Computed values

gaseous pentakis(dimethylamido)niobium (Nb(NMe2)5), Nb atom (bonded to 5 N), isolated, in vacuum by r2SCAN+rVV10 → shortest Nb–N bond length 1.99 Å, Nb-N bond length (max) 2.05 Å